{"formula": "V4HfSiN2", "sg": "P-6m2, No. 187", "xc": "DFT-r2SCAN", "volume [Å³/atom]": 12.1}
{"formula": "MgLiCuSiSTe3", "sg": "P1, No. 1", "xc": "DFT-PBEsol", "energy of formation [eV/atom]": -0.53}